Calculated properties

## CdInAlO<sub>4</sub> (cadmium indium aluminum oxide) (R3m)
DFT-PBE results
elastic stiffness constant C<sub>13</sub>: 114.9 GPa
elastic stiffness constant C<sub>33</sub>: 267.2 GPa
elastic stiffness constant C<sub>44</sub>: 28.40 GPa
Poisson's ratio ν<sub>H</sub> in the Hill approximation: 0.374
aggregate compressional wave velocity V<sub>P</sub>: 5.817 km/s
speed of sound (shear waves, polycrystal): 2.610 km/s

## TaTiO<sub>4</sub> (tantalum titanium oxide) (Cmmm)
DFT-PBEsol results
calculated band gap E<sub>g</sub>: 0.00 eV

## Na<sub>3</sub>Bi (sodium bismuthide) (Fm-3m), (110) surface plane, 13.4 Å film
DFT-PBEsol results
E<sub>vac</sub> − E<sub>F</sub>: 3.48 eV

## Li2S (Immm), P substituting for S, under +3.6% of biaxial strain in the (110) plane, 1 in 16
DFT-PBE results
cell spin magnetic moment: 1 μ_B
largest on-site spin moment: 0.246 μ_B